We ran DFT (LDA) on Cd2MgZn3Te6 [P1] (remark: doubtful: it includes the strain energy of another functional's geometry) and found that its E_f is -0.46 eV atom⁻¹.
When CsMg4SbBi2 [P4/mmm] is calculated with DFT (r2SCAN), the E_f is -0.55 eV atom⁻¹.
We ran mBEEF on ordered Sc3Si0.5Ge0.5C [Fm-3m] and found that its E_f is -0.76 eV atom⁻¹.
We ran LAK on Y4GaAs5 [Imm2] (remark: doubtful: it includes the strain energy of another functional's geometry) and found that its E_f is -0.98 eV atom⁻¹.
We ran DFT (PBEsol) on cubic Ti3Sb and found that its E_f is -0.44 eV atom⁻¹.
We ran MACE-MPA-0 (machine-learned potential) on Sc2SnGeO7 [Cm] and found that its E_f is -2.62 eV atom⁻¹.
When CdInGaTe2S2 [P1] is calculated with DFT (PBEsol), the E_f is -0.47 eV atom⁻¹.
We ran DFT (PBEsol) on Nb2N [P63/mmc] and found that its E_f is -0.77 eV atom⁻¹. Measurements on Nb2N (phase not stated) find a formation enthalpy of -253.1 kJ/mol, or -0.8744 eV/atom (298 K).
When Sr2AuAl [R3m] is calculated with PET-OMat-S (machine-learned potential), the E_f is -0.48 eV atom⁻¹.
When Co2ZnGe2 [P-3m1] is calculated with DFT (r2SCAN), the E_f is -0.02 eV atom⁻¹.
We ran DFT (PBEsol) on Mg3In2 [P-3m1] and found that its E_f is 0.00 eV atom⁻¹.
When NiSi2 [Pnnm] is calculated with DFT (LDA) (remark: doubtful: it includes the strain energy of another functional's geometry), the E_f is -0.31 eV atom⁻¹. In the lab, NiSi2 (Fm-3m) shows a formation enthalpy of -87 kJ/mol.